DFT results

## amorphous HfO2 with 6.7×10¹⁴ OH/cm², reaction BuSH → SBu* + H* (by S-H scission; BuSH = butanethiol), lateral cell area 1.19 nm², under 10 Pa of gas
transition-state theory on r²SCAN+rVV10 results
remark: this method missed its lab check on sticking probabilities; one patch of a glass that a learned potential made; with estimated vibrations
log10(A / s⁻¹) for the reaction from the adsorbed state at 250 °C: 12.7
log10 of the rate constant from the adsorbed state in s⁻¹ at 250 °C: 10.8

## amorphous SiO2 with 4.1×10¹⁴ OH/cm², reaction [C2H3O2]* + Ru(EtCp)(NC4H4) → EtCp* + [C2H3O2]Ru(NC4H4) (Ru(EtCp)(NC4H4) = (ethylcyclopentadienyl)(pyrrolyl)ruthenium) at a full inhibitor layer of acetic acid (bound by AcOH + OH* → C2H3O2* + H2O; 3.4 per nm²), lateral cell area 1.45 nm², under 10 Pa of gas
transition-state theory on r²SCAN+rVV10 results
remark: not checked against measurements; a higher saddle may lie on the way; from a constrained structure, not a true saddle; one patch of a glass that a learned potential made; the slab has a lower form; with estimated vibrations
log10(A / s⁻¹) for the reaction from the adsorbed state at 250 °C: 11.8
log10 of the rate constant from the adsorbed state in s⁻¹ at 250 °C: -14.0

## amorphous Al2O3 with 7.2×10¹⁴ OH/cm², reaction Mo(CO)6 → Mo(CO)5* + CO at a full inhibitor layer of ethanethiol (bound by EtSH + OH* → C2H5S* + H2O; 4.5 per nm²), less one molecule per cell,, lateral cell area 1.11 nm², under 10 Pa of gas
transition-state theory on r²SCAN+rVV10 results
remark: not checked against measurements; one patch of a glass that a learned potential made; the slab has a lower form; with estimated vibrations
log10(A / s⁻¹) for the reaction from the adsorbed state at 250 °C: 11.6
log10 of the rate constant from the adsorbed state in s⁻¹ at 250 °C: 0.3

## clean (111) facet of Cu, reaction [C4H9S]* + Hf(NEtMe)4 → NEtMe* + [C4H9S]Hf(NEtMe)3* (Hf(NEtMe)4 = tetrakis(ethylmethylamido)hafnium) at a full inhibitor layer of butanethiol (bound by BuSH → C4H9S* + ½ H2; 6.1 per nm²), less one molecule per cell,, lateral cell area 1.48 nm², under 10 Pa of gas
transition-state theory on r²SCAN+rVV10 results
remark: not checked against measurements; a higher saddle may lie on the way; a surface atom is drawn up, over an unknown barrier; an inhibitor lifts off the surface, over an unknown barrier; an unconfirmed saddle; with estimated vibrations
log10(A / s⁻¹) for the reaction from the adsorbed state at 250 °C: 12.4
log10 of the rate constant from the adsorbed state in s⁻¹ at 250 °C: -13.9

## bare W(110), reaction Hf(OtBu)4 → Hf(OtBu)3* + OtBu* (Hf(OtBu)4 = tetrakis(tert-butoxo)hafnium) at a full inhibitor layer of ethanol (bound by EtOH → C2H5O* + ½ H2; 6.7 per nm²), less one molecule per cell,, 1.48 nm² cell, gas at 10 Pa
transition-state theory on r²SCAN+rVV10 results
remark: not checked against measurements; a higher saddle may lie on the way; an inhibitor lifts off the surface, over an unknown barrier; from a constrained structure, not a true saddle; includes a rearrangement of the surface; the inhibitors move aside, over an unknown barrier; the reference layer relaxed to a lower form; with estimated vibrations
log10(A / s⁻¹) for the reaction from the adsorbed state at 250 °C: 9.8
log10 of the rate constant from the adsorbed state in s⁻¹ at 250 °C: -9.0

## amorphous Si3N4 with surface densities of 4.3 NH2 and 4.3 NH per nm², reaction N-H* + MoO2Cl2 → N-MoO2Cl* + HCl at a full inhibitor layer of 1,2-ethanedithiol (bound by ethanedithiol + NH2* → C2H5S2* + NH3; 3.4 per nm²), less one molecule per cell,, lateral cell area 1.16 nm², under 10 Pa of gas
transition-state theory on r²SCAN+rVV10 results
remark: not checked against measurements; an unconfirmed saddle; its edge-sharing tetrahedra may be unusually reactive; one patch of a glass that a learned potential made; the reference layer relaxed to a lower form; the slab has a lower form; with estimated vibrations
log10(A / s⁻¹) for the reaction from the adsorbed state at 400 °C: 13.2
log10 of the rate constant from the adsorbed state in s⁻¹ at 400 °C: 5.8

## disordered RuO2 layer on Ru(0001), with 3.8 OH per nm² (a model of ruthenium's native oxide), reaction H2 → H* + H*, 1.57 nm² cell, gas at 10 Pa
transition-state theory on r²SCAN+rVV10 results
remark: this method missed its lab check on barriers; one patch of a glass that a learned potential made; with estimated vibrations
log10(A / s⁻¹) for the reaction from the adsorbed state at 250 °C: 12.2
log10 of the rate constant from the adsorbed state in s⁻¹ at 250 °C: 12.7

## hydroxylated monoclinic ZrO2(-111), with 4.5 bridging OH per nm², reaction Hf(MeCp)2Me(OMe) → Hf(MeCp)2(OMe)* + Me* (Hf(MeCp)2Me(OMe) = methoxo(methyl)bis(methylcyclopentadienyl)hafnium), 1.33 nm² cell, gas at 10 Pa
transition-state theory on r²SCAN+rVV10 results
remark: this method missed its lab check on sticking probabilities; includes a rearrangement of the surface; with estimated vibrations
log10(A / s⁻¹) for the reaction from the adsorbed state at 250 °C: 13.6
log10 of the rate constant from the adsorbed state in s⁻¹ at 250 °C: 4.1

## Ru(0001), with a full layer of H in fcc hollows, reaction Ru(EtCp)2 → Ru(EtCp)* + EtCp* (Ru(EtCp)2 = bis(ethylcyclopentadienyl)ruthenium), 1.01 nm² cell, gas at 10 Pa
transition-state theory on r²SCAN+rVV10 results
remark: this method missed its lab check on sticking probabilities; another reaction may be faster; crowded by its periodic images; the saddle may be that of another motion; with estimated vibrations
log10(A / s⁻¹) for the reaction from the adsorbed state at 250 °C: 12.1
log10 of the rate constant from the adsorbed state in s⁻¹ at 250 °C: -7.1

## pristine TiN(100), reaction Ru(C6H6)(chd) → Ru(chd)* + C6H6* (Ru(C6H6)(chd) = (benzene)(1,3-cyclohexadiene)ruthenium) at a full inhibitor layer of butanethiol (bound by BuSH → C4H9S* + ½ H2; 5.6 per nm²), lateral cell area 1.78 nm², under 10 Pa of gas
transition-state theory on r²SCAN+rVV10 results
remark: not checked against measurements; from a constrained structure, not a true saddle; its electronic state is in doubt; the inhibitors move aside, over an unknown barrier; the reference layer relaxed to a lower form; with estimated vibrations
log10(A / s⁻¹) for the reaction from the adsorbed state at 250 °C: 13.0
log10 of the rate constant from the adsorbed state in s⁻¹ at 250 °C: -49.0

## bare Mo(110), reaction AlMe3 → AlMe2* + Me* (AlMe3 = trimethylaluminium), 1.12 nm² cell, gas at 10 Pa
transition-state theory on r²SCAN+rVV10 results
remark: this method missed its lab check on sticking probabilities; a lower path may exist; a lower, reacted state exists
log10(A / s⁻¹) for the reaction from the adsorbed state at 250 °C: 13.6
log10 of the rate constant from the adsorbed state in s⁻¹ at 250 °C: 12.5

## OH-terminated a-WO3 (4.1 OH/nm²) as a model for tungsten native oxide, reaction Ru(tmm)(CO)3 → Ru(tmm)(CO)2* + CO (Ru(tmm)(CO)3 = tricarbonyl(trimethylenemethane)ruthenium) at a full inhibitor layer of trimethoxy(propyl)silane (bound by Si(nPr)(OMe)3 + H* → SiC5H13O2* + CH4O; 2.0 per nm²), lateral cell area 1.46 nm², under 10 Pa of gas
transition-state theory on r²SCAN+rVV10 results
remark: not checked against measurements; an unconfirmed saddle; one patch of a glass that a learned potential made; with estimated vibrations
log10(A / s⁻¹) for the reaction from the adsorbed state at 250 °C: 13.0
log10 of the rate constant from the adsorbed state in s⁻¹ at 250 °C: -6.6